Formula, Space group, Case, Functional, "Closest antimony–arsenic distance, charge state +2 [Å]", "Sb displacement from the ideal lattice site, charge state +2 [Å]"
luzonite Ga3AlAs4, P-43m, "Sb on Al's site, an ordered alloy", hybrid DFT (HSE06), 2.59, 0.00